Calculated properties

Crystal & System & Functional & Hirshfeld charge of the scandium atom [e] & Hirshfeld charge of the hydroxo ligand [e] & Hirshfeld charge on each ethoxo ligand [e] \\
\hline
gaseous Sc(OH)(OEt)2 & name: diethoxo(hydroxo)scandium & ωB97X-D3(BJ) & 0.82 & -0.29 & -0.26 \\